a W vacancy near the interface of amorphous HfO2 on monolayer WSe2, 3.2 Å into the monolayer WSe2 from interface 1, at a site bonded to 6 Se / r2SCAN+rVV10 (remark: one site in one model; a metastable level in HSE06; the carrier is trapped on other atoms nearby; not converged with the cell's size; a broken-symmetry spin state; the same calculation in HSE06 missed its lab check) / energy separation from the monolayer WSe₂ VBM up to the (-3/-4) transition level 0.72 eV
Se vacancy with added 2 H near the interface of amorphous Al2O3 on monolayer WSe2, 1.6 Å into the monolayer WSe2 from interface 1 / r2SCAN+rVV10 (remark: one site in one model; includes a wider rearrangement of the stack; the same calculation in HSE06 missed its lab check) / energy separation from the monolayer WSe₂ VBM up to the (+2/+1) transition level 0.23 eV / energy separation from the monolayer WSe₂ VBM up to the (+1/0) transition level 0.80 eV / energy separation from the monolayer WSe₂ VBM up to the (0/-1) transition level 1.10 eV / energy separation from the monolayer WSe₂ VBM up to the (0/-2) transition level 1.09 eV / energy separation from the monolayer WSe₂ VBM up to the (-1/-2) transition level 1.09 eV
N vacancy with added H near the interface of h-BN on monolayer WSe₂, 1.9 Å into the h-BN from interface 1 / HISS (remark: one site in one model; a metastable level in HSE06; includes a wider rearrangement of the stack; its depth differs with its charge; the same calculation in HSE06 missed its lab check) / energy separation from the monolayer WSe₂ VBM up to the (+2/+1) transition level 0.24 eV